With r²SCAN ΔSCF on HSE06 geometries, we obtain for an N atom (bonded to 2 Al at 1.93 to 2.10 Å and 2 Ga at 1.93 to 1.96 Å; 3.2 Å from the defect's centre; 0.8 Å into the Al0.25Ga0.75N from the interface at the N face (000-1) of Al0.25Ga0.75N) at an N dangling bond (backed by three Al) (charge -1; 1.3 Å into the Al0.25Ga0.75N from the interface at the N face (000-1) of Al0.25Ga0.75N) in a stack of Al2O3 on Al0.25Ga0.75N(0001) (remark: atoms' shifts narrowly missed their lab check; one small model of the interface; the glass has partly ordered) a N 1s BE shift vs. the same atom without the defect of -0.32 eV. Calculations on the bond-breaking step that turns adsorbed C2H4 into adsorbed CH2CH plus hydrogen adatom on Si/Ti-terminated Ti5Si3(0001) with r²SCAN+rVV10//rev-vdW-DF2 (remark: not checked against measurements; run without spin, with rev-vdW-DF2's change with spin added; the program warned about an electronic state) yield a reaction energy with each species adsorbed separately of -1.12 eV. With r²SCAN+rVV10 with HSE06 band edges, we obtain for a Mn_i center in 2H-molybdenum ditelluride (P63/mmc, hexagonal) (each chemical potential set to the energy per atom of the pure element) (remark: a lower state may be missing; not checked against measurements) a formation energy ΔEf with the Fermi level at the center of the bandgap of 0.88 eV and an energetically most favorable charge state, Fermi level halfway between VBM and CBM of 0.00 e. With DFT-HSE06, we obtain for the (Ge_Al–Ga_Al) defect complex in wurtzite aluminum nitride (charge 0, spin 1/2, about Cs symmetry, nucleus: N with 3 Al at 1.86 to 1.89 Å and 1 Ge at 1.99 Å, 1.99 Å from the atom with the most spin) (remark: this charge is never the stable one) a p-orbital spin population in the atom's PAW sphere of 0.073 electrons. With TASK on r²SCAN geometries, we obtain for Ca-doped GaSb (F-43m, 5.5×10²⁰ cm⁻³, 3.12% of Ga sites substituted) (q = 0 dopants in a periodic supercell, undoped-host r2SCAN+rVV10 lattice parameters, 3m site symmetry, scalar-relativistic) (remark: not checked against measurements; another form is close in energy, and other methods may prefer it) a hole Fermi energy Ev − EF of the undoped host at equal hole density in the rigid-band approximation of 0.272 eV and a Fermi-level DOS of the undoped crystal in the rigid-band approximation (RBA) at the same hole density p of 3.2e+21 per eV per cm³. Calculations on Mg on Al's site next to interstitial Cu in alpha-Al2O3 (R-3c) (in its lowest form at each charge) with DFT-HSE06 (remark: not checked against measurements) yield an algebraically smallest eigenvalue of Pij, the elastic dipole tensor, in the 0 charge state (positive if the crystal expands) of 18.2 eV, a second-largest principal component of the elastic dipole tensor for charge state 0 (positive if the defect expands the lattice) of 18.2 eV and an elastic dipole tensor, max. principal value (q = 0, > 0 for expansion) of 28.1 eV. With TASK, we obtain for V_O close to the interface in SiO2/Si(001) model 3 (distance to interface 1 = 4.2 Å, in a-SiO2, Si coordination number 2) (remark: one site in one model; shallow levels aren't counted) a stable charge q for EV ≤ EF ≤ EC of Si of 0.00 e. With RPBE on rescaled r²SCAN geometries (VASP), we obtain for Ca substituting for Ag at the (111) coherent twin boundary in silver (Fm-3m, cubic) (bulk site taken as the zero of energy) (remark: not checked against measurements) a segregation energy in a hexagonally stacked layer 0.0 Å from the fault centre of -0.017 eV and an E_site at d = 2.4 Å from the fault center (cubic layer) of -0.009 eV.